Formula & System & Theory & Remark & Excess specific resistance relative to the clean boundary [fΩ m²] & Area-normalized resistance [fΩ m²] & Mean electron reflectivity [%] & Landauer–Büttiker conductance per unit area [×10¹⁵ S/m²] \\
\hline
Mn substituting for Cu at the Σ5 (310)[001] symmetric tilt grain boundary in θ-CuAl2 & 1.1 solute atoms per nm² & PBEsol + Landauer transport & the same calculation in r2SCAN missed its lab check on pure metals' clean boundaries; may include another fault beside the boundary; the solute hardly binds there; the solute's site lies off the boundary plane; the functionals differ widely on the added resistance; what a magnetic solute adds depends strongly on the functional; the functionals differ on the solute's moment; may not be converged & 0.171 & 0.618 & 37.2 & 0.6013 \\
Ta impurity in a Σ5(001) twist boundary of FCC Ir & dopant on Ir site, 1.35 dopant atoms/nm² & r²SCAN + Landauer transport & this method missed its lab check on pure metals' clean boundaries; may not be converged & 0.072 & 0.676 & 57.8 & 0.8551 \\